Ge3Pb2C3 (space group Fmm2)
functional: r²SCAN
density: 7.917 g/cm3
average nearest-neighbor distance: 2.148 Å
a-axis length: 7.192 Å
cell length b: 7.415 Å
unit-cell edge length c: 10.51 Å
mean Pb-site bond distance (CN = 3): 2.327 Å

Si2TaZr2 (space group P4/mbm)
functional: r²SCAN
density: 7.909 g/cm3
average nearest-neighbor distance: 2.592 Å
a-axis length: 6.858 Å
unit-cell edge length c: 3.746 Å
mean Ta-site bond distance (CN = 4): 2.710 Å

HgIn4Sb4Se (space group R3m)
functional: r²SCAN
density: 5.948 g/cm3
average nearest-neighbor distance: 2.768 Å
a-axis length: 4.608 Å
unit-cell edge length c: 55.83 Å
mean Sb-site bond distance (CN = 4): 2.822 Å

Au3In2Sb5 (space group R3m)
functional: r²SCAN
density: 7.582 g/cm3
average nearest-neighbor distance: 2.703 Å
a-axis length: 4.478 Å
unit-cell edge length c: 54.09 Å
mean Au-site bond distance (CN = 4): 2.681 Å

N6TiZr5 (space group P4/mmm)
functional: PBEsol
density: 7.111 g/cm3
average nearest-neighbor distance: 2.209 Å
a-axis length: 3.187 Å
unit-cell edge length c: 13.52 Å
mean Ti-site bond distance (CN = 6): 2.224 Å

AuCuLa2 (space group Fm-3m)
functional: r²SCAN
density: 8.683 g/cm3
average nearest-neighbor distance: 3.221 Å
a-axis length: 7.440 Å
mean Au-site bond distance (CN = 8): 3.221 Å

MoN (space group Pm-3m)
functional: r²SCAN
density: 7.982 g/cm3
average nearest-neighbor distance: 2.047 Å
a-axis length: 4.094 Å
mean Mo-site bond distance (CN = 4): 2.047 Å
experiment: MoN (hexagonal): density = 9.18 g/cm³ (theoretical density)

GaAlSb2 (space group R3m)
functional: PBEsol
density: 4.820 g/cm3
average nearest-neighbor distance: 2.587 Å
a-axis length: 4.351 Å
unit-cell edge length c: 21.45 Å
mean Sb-site bond distance (CN = 4): 2.712 Å

YCu2Pb (space group Fm-3m)
functional: PBEsol
density: 9.529 g/cm3
average nearest-neighbor distance: 2.882 Å
a-axis length: 6.657 Å
mean Pb-site bond distance (CN = 8): 2.882 Å

Ba2H2Se (space group I4/mmm)
functional: r²SCAN
density: 4.852 g/cm3
average nearest-neighbor distance: 2.812 Å
a-axis length: 4.198 Å
unit-cell edge length c: 13.81 Å
mean Ba-site bond distance (CN = 4): 2.640 Å

MnGa2Sn6 (space group P-62m)
functional: r²SCAN
remark: not the ground state
density: 7.064 g/cm3
average nearest-neighbor distance: 2.873 Å
a-axis length: 7.629 Å
unit-cell edge length c: 4.229 Å
mean first-shell distance at the Sn site: 3.282 Å

Sr3BaO4 (space group Pm-3m)
functional: HSE06
density: 5.286 g/cm3
average nearest-neighbor distance: 2.632 Å
a-axis length: 5.264 Å
mean Ba-site bond distance (CN = 6): 2.632 Å